Computed values

Within rev-vdW-DF2, loss of one H atom from adsorbed NH₂ to the surface, forming NH* and H*, on Si-terminated CoSi₂(111) (remark: not checked against measurements) is found to have a ΔE of reaction with adsorbates at infinite separation of 0.80 eV.

The reaction O-H* + Hf(NMe2)4 → O-Hf(NMe2)3* + HNMe2 (with further changes of bonds; Hf(NMe2)4 = tetrakis(dimethylamido)hafnium) on amorphous Si₂N₂O slab bearing NH₂ (1.7 nm⁻²), OH (3.4 nm⁻²) and NH (3.4 nm⁻²) (cell footprint 1.18 nm²) was studied in HSE06-D3(BJ)//r²SCAN+rVV10 (remark: not checked against measurements; its edge-sharing tetrahedra may be unusually reactive; one patch of a glass that a learned potential made; the slab has a lower form), where its ΔE, separated reactants → separated products, annealed surface equals -1.96 eV.

*CHCHCCHCHO → *CCHCCHCHO + *H over Ru(0001) was studied in rev-vdW-DF2 (remark: not checked against measurements), where its ΔE of reaction with adsorbates at infinite separation equals -0.24 eV.

Within rev-vdW-DF2, loss of one N atom from adsorbed CH₂N to the surface, forming CH₂* and N*, on Al-terminated Al₃Ti(110) (remark: not checked against measurements) is found to have a ΔE of reaction with adsorbates at infinite separation of -0.24 eV.

the reaction CH3C(CH)N* → CH3CCH* + N* on Co/Si-terminated CoSi(100) was studied in optB88-vdW//rev-vdW-DF2 (remark: not checked against measurements), where its ΔE of reaction with adsorbates at infinite separation equals 0.69 eV.

Within rev-vdW-DF2, scission of HN(CH₃)₂* into N(CH₃)₂* and H* on Si-terminated MnP-type RhSi(011) (cell axes ordered b < a < c) (remark: not checked against measurements) is found to have a ΔE of reaction with adsorbates at infinite separation of 0.21 eV.

The reaction hexyne → C6H9* + H* (by C-H scission, on the surface's metal atoms; hexyne = 3-hexyne) on clean TiN(100) surface (cell footprint 1.16 nm²) was studied in RPBE//r²SCAN+rVV10 (remark: not checked against measurements), where its annealed-surface reaction energy, separated reactants to adsorbed products equals 0.80 eV.

the reaction Mo(OH)Cl4* → MoCl4* + OH* on Mo(111) was studied in RPBE//rev-vdW-DF2 (remark: this method puts whole depositions too far uphill), where its ΔE of reaction with adsorbates at infinite separation equals -0.06 eV.

The etch step *OH + *OH → *O + H2O(g) (H2O forming from OH and a neighbouring OH; once the site has reacted with 2 HBr) on pristine α-Al₂O₃(0001) (computational cell spanning 1.37 nm² in the surface plane) was studied in HSE06-D3(BJ)//r²SCAN+rVV10 (remark: not checked against measurements; the initial surface may have a lower form), where its reaction energy to separated products equals 2.82 eV.

The reaction N-H* + Ru(EtCp)2 → N-Ru(EtCp)* + EtCpH (Ru(EtCp)2 = bis(ethylcyclopentadienyl)ruthenium) on AlN(0001), with NH2 on three in four of the top Al atoms and NH3 on the rest (1.00 nm² cell) was studied in r²SCAN+rVV10 (remark: not checked against measurements; the gaseous product is hardly bound there; the polar slab has an unscreened field), where its energy of the adsorbed products relative to the separated reactants equals 2.65 eV.

Within rev-vdW-DF2//r²SCAN+rVV10, the reaction InMe3 → InMe2* + Me* (InMe3 = trimethylindium) on a-HfO₂ with an OH site density of 6.7 sites/nm² (cell footprint 1.19 nm²) (remark: not checked against measurements; one patch of a glass that a learned potential made) is found to have an energy of the adsorbed products relative to the separated reactants of -0.66 eV.

Within RPBE//r²SCAN+rVV10, the etch step *ReCl + *Cl → ReCl2(g) (the Re is an adatom, and takes Cl from the terrace) on Re(0001) with 3.8 Cl per nm² on its terrace (1.05 nm² cell) (remark: not checked against measurements; the open-shell product is less sure) is found to have a reaction energy to the separated products of 4.53 eV, a ΔE_des of the gaseous product of 4.41 eV and a desorption energy of the gaseous product relative to its most stable adsorbed state found of 4.49 eV.

Within rev-vdW-DF2, the reaction MoBr4* + SiCl3* → MoBr3* + SiBrCl3* on Mo/Si-terminated tetragonal MoSi2(110) (remark: this method puts whole depositions too far uphill) is found to have a ΔE of reaction with adsorbates at infinite separation of 0.81 eV.

Within r²SCAN+rVV10//rev-vdW-DF2, (CH₃)₃CN* dissociation to CH₃C(CH₂)(CH₃)N* + H* over ε-TaN(101̄1) with N termination (remark: not checked against measurements) is found to have a ΔE of reaction with adsorbates at infinite separation of -0.53 eV.

Within r²SCAN+rVV10//rev-vdW-DF2, the reaction Mo((CH3)3CN)2(N(CH3)2)2(NH2)* → Mo((CH3)3CN)2(N(CH3)2)2* + NH2* on Mo/N-terminated β-Mo2N(001) (remark: this method puts whole depositions too far uphill) is found to have a ΔE of reaction with adsorbates at infinite separation of -1.16 eV.

Within RPBE//rev-vdW-DF2, the reaction CH3NH2* → CH3NH* + H* on Si-terminated NbSi2(10-12) (remark: not checked against measurements; the surface itself rearranges) is found to have a ΔE of reaction with adsorbates at infinite separation of -0.69 eV.

the reaction IrCp(CO)2* → Ir(CO)2* + (Cp)* on Al/Ir-terminated IrAl(110) was studied in r²SCAN+rVV10//rev-vdW-DF2 (remark: this method puts whole depositions too far uphill), where its ΔE of reaction with adsorbates at infinite separation equals -0.05 eV.

the dissociation step *CCCH₂CHO → *CH₂CHO + *C2 on the (110) facet of W was studied in rev-vdW-DF2 (remark: not checked against measurements), where its ΔE of reaction with adsorbates at infinite separation equals -0.40 eV.

Within rev-vdW-DF2//r²SCAN+rVV10, the reaction O-[C5H13O2Si]* + HfCl4 → O-HfCl3* + [C5H13O2Si]Cl at a full inhibitor layer of trimethoxy(propyl)silane (bound by Si(nPr)(OMe)3 + H* → SiC5H13O2* + CH4O; 2.8 per nm²), less one molecule per cell, on amorphous SiO2 with 4.1 OH per nm² (1.45 nm² cell) (remark: not checked against measurements; one patch of a glass that a learned potential made; the separated products may be too high; the slab has a lower form) is found to have an overall reaction energy, separated reactants to separated products of -0.05 eV.

The reaction HfCl4 → HfCl3* + Cl* at a full inhibitor layer of bis(dimethylamino)dimethylsilane (bound by SiMe2(NMe2)2 + H* → SiC4H12N* + C2H7N; 1.9 per nm²) on disordered RuO₂ layer on Ru(0001), with 3.8 OH per nm² (a model of ruthenium's native oxide) (cell footprint 1.57 nm²) was studied in r²SCAN+rVV10 (remark: not checked against measurements; one patch of a glass that a learned potential made), where its energy of the adsorbed products relative to the separated reactants equals -1.93 eV.

Within r²SCAN+rVV10//rev-vdW-DF2, the surface reaction RhF₆* + B* ⟶ RhF₅* + BF* on the Rh(111) slab (remark: this method puts whole depositions too far uphill; the energy of spin polarization is rev-vdW-DF2's; the slab's lower magnetic state isn't used) is found to have a ΔE of reaction with adsorbates at infinite separation of -3.47 eV.

The reaction 2 As (top layer) → As2(g) + a dimer vacancy (desorption of a group V dimer) at the two atoms of one dimer (bare As and bare As) on clean GaAs(001)-c(4×4)β, strained by +3.0% in its plane (the dimer is the middle one of its block, 1.35 nm² cell) was studied in RPBE//r²SCAN+rVV10 (remark: not checked against measurements; for the first to leave a perfect terrace), where its reaction energy to the separated products equals 3.40 eV.

Within HSE06-D3(BJ)//r²SCAN+rVV10, the reaction SiCl2(g) → SiCl2* (addition to dangling bonds; the Si atom bridges the two sites) at neighbouring atoms of two dimers in one row (bare Ge and bare Ge) on clean Ge(001)-2×1 (2.56 nm² cell) (remark: not checked against measurements) is found to have an energy change on going from the separated reactants to the product of -2.29 eV.

Within RPBE//rev-vdW-DF2, the dissociation step *CCHCH(C)O → *CCHO + *CHC on the (211) facet of Ir (remark: not checked against measurements) is found to have a ΔE of reaction with adsorbates at infinite separation of -1.13 eV.